First-principles data

DFT-r2SCAN gives a (190)-oriented AlY2H2 surface [Cmcm] a γ_surf of 1.0 J m-2.

DFT-r2SCAN gives TbKTe2 [R-3m] a shear modulus μ of 19 GPa and an elastic modulus (E) of 48 GPa.